Computed values

Formula  Space group  System  Functional  Calculated band gap [eV]
Y2Au2Pb  -  (100)-oriented film, about 8 Å thick, with Cu for the outermost Au  GGA-PBEsol  0.00
PdAg2GaF6  P-1, No. 2  -  r²SCAN+SOC  0.00